| Formula | Case | Functional | Remark | Result |
|---|---|---|---|---|
| freestanding (011)-oriented monoclinic HfO2 (P21/c) thin film with a thickness of 8 cation layers | 3 O removed per 37 Å² of each surface, with 2 F added in place of each | r2SCAN+rVV10 | not checked against measurements | change from the bulk in the spacing between cation layers 1 and 2 (counted from the surface, mean of both faces) 11.4 %; change from the bulk in the spacing between cation layers 2 and 3 (counted from the surface, mean of both faces) -3.4 %; change from the bulk in the spacing between cation layers 3 and 4 (counted from the surface, mean of both faces) 0.8 %; change from the bulk in the spacing between cation layers 4 and 5 (counted from the surface, mean of both faces) -0.7 % |
| a free-standing (010) film of 8 cation layers cut from polar orthorhombic (Pca21) ZrO2 | polar axis c, with 2 × (O replaced by 2 F) on each face per 27 Å² cell | r2SCAN+rVV10 | not checked against measurements | change from the bulk in the spacing between cation layers 1 and 2 (counted from the surface, mean of both faces) 8.8 %; change from the bulk in the spacing between cation layers 2 and 3 (counted from the surface, mean of both faces) -1.6 %; change from the bulk in the spacing between cation layers 3 and 4 (counted from the surface, mean of both faces) 1.5 %; change from the bulk in the spacing between cation layers 4 and 5 (counted from the surface, mean of both faces) -0.3 % |
| Pca2_1 Hf0.5Zr0.5O2 (011) slab in vacuum (6 cation layers) | P ∥ c, alternating Hf/Zr planes, unpassivated | r2SCAN+rVV10 | this method missed its lab check; it may have no barrier to the lower form; only metastable | change from the bulk in the spacing between cation layers 1 and 2 (counted from the polarization's positive face) -11.9 %; change from the bulk in the spacing between cation layers 2 and 3 (counted from the polarization's positive face) 4.4 %; change from the bulk in the spacing between cation layers 3 and 4 (counted from the polarization's positive face) -3.9 %; change from the bulk in the spacing between cation layers 4 and 5 (counted from the polarization's positive face) 10.7 %; change from the bulk in the spacing between cation layers 5 and 6 (counted from the polarization's positive face) -15.8 % |
| freestanding (100)-oriented brookite (Pbca) TiO2 film 6 cation layers thick | indexed with a = 9.2 Å, b = 5.4 Å, c = 5.1 Å, coverage of 1 HCl per 28 Å² on each surface | r2SCAN+rVV10 | not checked against measurements | change from the bulk in the spacing between cation layers 1 and 2 (counted from the surface, mean of both faces) -1.6 %; change from the bulk in the spacing between cation layers 2 and 3 (counted from the surface, mean of both faces) 0.1 %; change from the bulk in the spacing between cation layers 3 and 4 (counted from the surface, mean of both faces) -0.6 % |